{"compound": "GaP", "system": "Ca-on-Ga substitution (Ca_{Ga})", "method": "DFT (r2SCAN)", "remark": "this charge state isn't settled", "Bader charge of the Ca atom in charge state +1 [e]": 1.42}
{"compound": "β-Ga₂O₃", "space_group": "C2/m", "system": "Rh-on-Ga substitution (Rh_{Ga}), charge +1, spin 1/2, on the Ga site with 6 O at a mean 2.00 Å, about Cs symmetry, nucleus: O with 2 Ga at 1.88 Å and 1 Rh at 1.93 Å, 1.93 Å from the atom with the most spin", "method": "hybrid DFT (HSE06)", "¹⁷O isotropic hyperfine coupling constant [MHz]": -18.3, "anisotropic part b of the ¹⁷O hyperfine interaction (A∥ = a_iso + 2b) [MHz]": -26.6, "¹⁷O NQCC [MHz]": 4.58, "EFG asymmetry parameter η": 0.86, "N↑ − N↓ in the atom's Voronoi cell [electrons]": 0.153, "Ns↑ − Ns↓ in the atom's PAW sphere [electrons]": 0.003}
{"compound": "the aqueous equilibrium [Rh(H2O)6]³⁺ + C2O4²⁻ ⇌ [Rh(C2O4)(H2O)4]⁺ + 2 H2O", "system": "ligand, in any protonation state: oxalate", "method": "r²SCAN-D4/SMD//B3LYP-D4 with 12 explicit outer waters", "remark": "the same calculation in ωB97M-V/SMD missed its lab check; the method's mean absolute error on like measurements is 2.9 log units", "lg K for complex formation at 25 °C": 16.2}
{"compound": "amorphous In-Ga oxide (In:Ga = 2:1)", "system": "O atom (bonded to 2 In and 1 Ga; 2.80 Å from the defect) at an O vacancy holding two H (charge 0; as two H on metals; the missing O was bonded to 2 In and 1 Ga; nearest metals Ga at 1.9 Å, In at 2.0 Å, In at 2.1 Å, In at 3.4 Å and In at 3.8 Å)", "method": "DFT (r2SCAN)", "remark": "such values missed their lab check; a learned potential made the glass; the structure isn't a minimum in HSE06; includes a lasting rearrangement of the glass", "NQCC C_Q for ¹⁷O [MHz]": 5.04, "EFG asymmetry parameter η": 0.80}
{"compound": "Ni₃Si", "space_group": "Pm-3m", "system": "Co-on-Si substitution (Co_{Si})", "method": "optB86b-vdW on r²SCAN geometries", "remark": "not checked against measurements", "solution energy of Co relative to bulk Co and bulk Si [eV]": 2.44}
{"compound": "the reaction ZrCl4* + AlCl2* → AlCl3* + ZrCl3* on Al-terminated D023-ZrAl3(110)", "method": "RPBE//rev-vdW-DF2", "remark": "this method puts whole depositions too far uphill", "surface reaction energy ΔE, each adsorbate in its own cell [eV]": 0.43}
{"compound": "the reaction H2* → 2 H* on Al/Rh-terminated RhAl(110) precovered with 8.9 CH3 per nm²", "system": "1.01 nm² cell", "method": "rev-vdW-DF2", "remark": "not checked against measurements", "surface reaction energy ΔE, each adsorbate in its own cell [eV]": -0.17}
{"compound": "layered hexagonal (held flat) GaN with Sr on 25% of the cation sites and Ti on 25% of the cation sites", "system": "stress-free, one quasi-random Ga24Sr12Ti12N48 cell", "method": "HSE06 on r²SCAN+rVV10 geometries", "remark": "this method missed its lab check", "theoretical electronic band gap (counting any defect levels) [eV]": 1.92}